Calculated properties

RPBE//r2SCAN+rVV10 gives the reaction Hf(hfac)3* + Hhfac(g) → Hf(hfac)4* + H* (on O) at a top Hf atom (originally bonded to 6 O) on bare monoclinic HfO2(-111) (1.31 nm² cell) (remark: not checked against measurements; a state may be metastable; crowded by its periodic images) a ligand uptake energy (negative = exothermic) of 1.34 eV. rev-vdW-DF2//r2SCAN+rVV10 gives the reaction Sc* + F* + Sn(acac)2(g) → Sc(acac)* + SnF(acac)(g) at a top Sc atom (originally bonded to 6 F) on hexacoordinate site on the (100) face of ScF3 (1.62 nm² surface cell) (remark: not checked against measurements) a ligand uptake energy (negative = exothermic) of -0.99 eV. RPBE//r2SCAN+rVV10 gives the reaction AlBr* + F* + HBr(g) → AlBr2* + HF(g) at a top Al atom (originally bonded to 5 F) on amorphous form of AlF3 (1.39 nm² surface cell) (remark: not checked against measurements; one site of one small amorphous model) a ligand uptake energy (negative = exothermic) of 0.55 eV. r2SCAN+rVV10 gives the reaction ZrBr2* + F* + HBr(g) → ZrBr3* + HF(g) at a top Zr atom (originally bonded to 6 F) on ZrF4 (β polymorph), (100) surface (1.54 nm² surface cell) (remark: not checked against measurements; a state may be metastable) a ligand uptake energy (negative = exothermic) of 0.64 eV. ωB97M-V//r2SCAN+rVV10 gives the reaction Ti(CF3COO)3* + CF3COOH(g) → Ti(CF3COO)4* + H* (on O) at a top Ti atom (originally bonded to 5 O) on bare rutile TiO2(110) (1.15 nm² cell) (remark: not checked against measurements; a state may be metastable; crowded by its periodic images; sensitive to the slab's thickness) a ligand uptake energy (negative = exothermic) of -1.13 eV. r2SCAN+rVV10 predicts that the reaction Al* + CH3COOH(g) → Al(CH3COO)* + H* (on O) at a top Al atom (originally bonded to 3 O) on pristine α-Al2O3(0001) (1.37 nm² surface cell) (remark: not checked against measurements) has a ligand uptake energy (negative = exothermic) of -2.41 eV. r2SCAN+rVV10 gives the reaction Hf(CH3)* + F* + Al(CH3)3(g) → Hf(CH3)2* + AlF(CH3)2(g) at a top Hf atom (originally bonded to 5 F and 1 O) on amorphous HfO2 with 6.7 F per nm² (1.19 nm² cell) (remark: not checked against measurements; a state may be metastable; one patch of a glass that a learned potential made; the surface is metastable, as it has a lower form) a ligand uptake energy (negative = exothermic) of 0.59 eV. ωB97M-V//r2SCAN+rVV10 predicts that the reaction Zr(OiPr)* + F* + iPrOH(g) → Zr(OiPr)2* + HF(g) at a top Zr atom (originally bonded to 6 F) on β-ZrF4(100) (1.54 nm² cell) (remark: not checked against measurements; a state may be metastable) has a ligand uptake energy (negative = exothermic) of 0.13 eV. RPBE//r2SCAN+rVV10 predicts that the reaction Zn(HCOO)* + F* + HCOOH(g) → Zn(HCOO)2* + HF(g) at a top Zn atom (originally bonded to 4 F and 1 O) on fluorinated (10-10)-oriented wurtzite ZnO, fluorine areal density 11.9×10¹⁴ cm⁻² (1.34 nm² surface cell) (remark: not checked against measurements; the surface is metastable, as it has a lower form) has a ligand uptake energy (negative = exothermic) of -0.07 eV. ωB97M-V//r2SCAN+rVV10 predicts that the reaction Mg(N2H4)* + N2H4(g) → Mg(N2H4)2* at a top Mg atom (originally bonded to 5 Cl) on MgCl2(10-14) slab (1.56 nm² surface cell) (remark: not checked against measurements) has a ligand uptake energy (negative = exothermic) of -1.57 eV. ωB97M-V//r2SCAN+rVV10 predicts that the reaction AlCl2* + F* + HCl(g) → AlCl3* + HF(g) at a top Al atom (originally bonded to 4 F and 2 O) on amorphous form of AlOF (reconstructed surface, 1.39 nm² cell) (remark: not checked against measurements; a state may be metastable; one site of one small amorphous model) has a ligand uptake energy (negative = exothermic) of 0.75 eV. r2SCAN+rVV10 predicts that the reaction Si* + F* + Hacac(g) → Si(acac)* + HF(g) at a top Si atom (originally bonded to 3 N and 1 F) on β-Si3N4(0001) slab whose surface carries 6.0 F atoms and 6.0 NH species per nm² (1.50 nm² surface cell) (remark: not checked against measurements) has a ligand uptake energy (negative = exothermic) of 0.61 eV.